Q: What does r2SCAN give for tetragonal ZrMnRh<sub>2</sub> in P4/mmm, #123?
A: The calculated band gap is 0.0 eV.

Q: What does r2SCAN give for cubic TaMo<sub>3</sub> in Fm-3m, #225?
A: The volume per atom is 16 Å3/atom.

Task: estimate the HSE06 result for Mg6SiO8 in Fm-3m.
Answer: calculated minimum vertical gap between the valence and conduction bands 6.87 eV, volumetric mass density 3.50 g cm⁻³ and formation energy with respect to competing phases 39 meV per atom

Task: estimate the HSE06 result for Mg8Al15RuO32 in R-3m.
Answer: calculated band gap 2.6 eV